HfZrGe2O8 (Pm), neutral Ge-on-Hf antisite, 48-atom cell, from the pure elements | DFT (r2SCAN) (remark: doubtful: two programs disagree under PBEsol) | formation energy 6.13 eV